DFT (LDA) gives B2NSb (Amm2) an average DOS within approximately ±0.4 eV of the Fermi level of 0.370 states/eV per atom.
DFT (PBE) gives a nanosheet of WMoTe4 a mean in-plane stiffness (2D Young's modulus) of 82.91 N/m.
SCAN predicts that Zn3B2Ge3C2 (P-6m2) has an average DOS within approximately ±0.2 eV of the Fermi level of 0.184 states/eV per atom.
DFT (PBE) gives WGeO4 (Pnna) (+1% biaxial strain in the (010) plane, other dimensions held) a calculated band gap E_g of 1.57 eV.
HSE06@PBE gives a sheet of WTe2 (+1.6% uniaxial strain in its plane, at right angles to a shortest lattice vector) a calculated band gap E_g of 1.57 eV.
DFT (LDA) predicts that Pb2SbVO6 (Amm2) (remark: doubtful: the run may have ended in a false, metastable or unconverged electronic or spin state) has an average DOS within approximately ±0.2 eV of the Fermi level of 0.301 states/eV per atom, a near-E_F spin polarization of 80.99 % and a highest spin magnetic moment among all atomic sites of 1.331 μB.
DFT (PBE) predicts that Na2H4NiSe2O10 (P-1) (-2% biaxial strain in the (100) plane) has a longest Se bond length in the first coordination shell of 1.700 Å and an ε_zz (z normal to the (100) plane) of 1.731 %.
DFT (PBEsol) predicts that FeCoB2 (I-4m2) has an average DOS within approximately ±0.2 eV of the Fermi level of 0.563 states/eV per atom, a near-E_F spin polarization of -43.19 % and a highest spin magnetic moment among all atomic sites of 1.467 μB.
GFN1-xTB (tight binding) predicts that Sn2Si5Ge7 (Imm2) (Imm2 order with 48% unlike pairs) has a volume of 24.2 A^3/atom.
PET-MAD-S 1.6 (machine-learned potential) gives In7Sb (P-6m2) a lowest zone-center optical phonon frequency (negative if imaginary) of -36.17 1/cm.
rigid-ion Morse (force field) gives cubic SrTiO3 (Pm-3m) (+1.6% uniaxial strain along [110], other dimensions held) an energy relative to the unstrained structure of 2.940 meV/atom and a uniaxial stress (+ tensile, − compressive) of 4.792 GPa.
MACE-MPA-0 (machine-learned potential) predicts that Ni2AlSb (Pmn21) (remark: doubtful: it relaxed to a cell whose proportions differ from the given one's by over 8%) has a volume of 14.6 A^3/atom.